Simulation summary

[PET-MAD-S 1.6 (machine-learned potential)] rhombohedral Ti2Ta5 in R-3m, no. 166, +2% uniaxial strain parallel to [11-20]: energy relative to the unstrained structure = 1.471 meV atom⁻¹, longitudinal stress in uniaxial tension (+) or compression (−) = 1.341 GPa
[r²SCAN] Hf3TiS8, atomically thin sheet, +3% equibiaxial in-plane strain: energy relative to the unstrained structure = 20.38 meV atom⁻¹, mean in-plane stress (σxx + σyy)/2 (negative in compression) = 2.740 N/m
[PET-MAD-S 1.6 (machine-learned potential)] rhombohedral SnPbSi4CGe5 in R3, no. 146, +1.6% isotropic strain within the (0001) plane: energy relative to the unstrained structure = 5.077 meV atom⁻¹, mean in-plane stress σ∥ (positive = tensile) = 2.311 GPa
[r2SCAN+rVV10] monoclinic CoI3 in C2/m, no. 12, +1.6% uniaxial deformation along [010], cell otherwise fixed: energy relative to the unstrained structure = 1.409 meV atom⁻¹, longitudinal stress in uniaxial tension (+) or compression (−) = 0.963 GPa
[PBEsol] triclinic Sn4SiCGe4 in P1, no. 1, +0.5% isotropic strain within the (001) plane: energy relative to the unstrained structure = 0.395 meV atom⁻¹, mean in-plane stress σ∥ (positive = tensile) = 0.645 GPa
[MACE-MPA-0 (machine-learned potential)] tetragonal Sc4ZrAg in P4/mmm, no. 123, (001) plane strained biaxially by +2.4%, remaining dimensions unchanged: energy relative to the unstrained structure = 9.993 meV atom⁻¹, mean in-plane stress σ∥ (positive = tensile) = 2.845 GPa
[r²SCAN] orthorhombic WTiIr2O8 in Cmm2, no. 35, -1% isotropic strain within the (100) plane: energy relative to the unstrained structure = 4.292 meV atom⁻¹, mean in-plane stress σ∥ (positive = tensile) = -6.043 GPa
[HSE06] tetragonal Ti4O5 in I4/m, no. 87, -2% isotropic strain within the (001) plane: energy relative to the unstrained structure = 13.28 meV atom⁻¹, mean in-plane stress σ∥ (positive = tensile) = -11.47 GPa
[MACE-MPA-0 (machine-learned potential)] hexagonal dihafnium sulfide in P63/mmc, no. 194, -2.4% uniaxial deformation along [1-100], cell otherwise fixed: energy relative to the unstrained structure = 8.897 meV atom⁻¹, longitudinal stress in uniaxial tension (+) or compression (−) = -5.984 GPa
[r2SCAN-L] tetragonal Sr2Zn3Al5 in P-4m2, no. 115, +1.5% isotropic strain within the (110) plane: energy relative to the unstrained structure = 2.587 meV atom⁻¹, mean in-plane stress σ∥ (positive = tensile) = 1.639 GPa
[SevenNet-l3i5 (machine-learned potential)] tetragonal IrPtNi3Al5 in P4mm, no. 99, +1.2% isotropic strain within the (001) plane: energy relative to the unstrained structure = 0.810 meV atom⁻¹, mean in-plane stress σ∥ (positive = tensile) = 0.807 GPa
[PET-OMAD-S+D3(BJ) (machine-learned potential)] monoclinic C6H8N2O2 in P21/c, no. 14, +1% isotropic strain within the (010) plane: energy relative to the unstrained structure = 0.134 meV atom⁻¹, mean in-plane stress σ∥ (positive = tensile) = 0.290 GPa
[PET-OMat-S (machine-learned potential)] rhombohedral V3Mn4Si in R-3m, no. 166, -2% uniaxial strain parallel to [1-100]: energy relative to the unstrained structure = 4.565 meV atom⁻¹, longitudinal stress in uniaxial tension (+) or compression (−) = -6.354 GPa
[PBEsol] Cs4Tl4Te4SeS in P-1, -2.25% biaxial strain in the (001) plane: energy relative to the unstrained structure = 2.790 meV atom⁻¹, mean in-plane stress σ∥ (positive = tensile) = -0.461 GPa
[MACE-MPA-0 (machine-learned potential)] NaCuMnSe2 in Cm, -0.8% biaxial strain in the (001) plane: energy relative to the unstrained structure = 0.677 meV atom⁻¹, mean in-plane stress σ∥ (positive = tensile) = -0.639 GPa
[PBEsol] tetragonal VFe2Ni3 in P4/mmm, no. 123, +2.4% isotropic strain within the (001) plane (remark: doubtful): energy relative to the unstrained structure = 11.10 meV atom⁻¹